{"compound": "CoNi", "space_group": "Pnma", "method": "PBEsol+DMFT", "calculated energy band gap [eV]": 0.00}